Computed values

CoNiAl2 in I4/mmm by GGA-PBE → average volume per atom 12 Å3/atom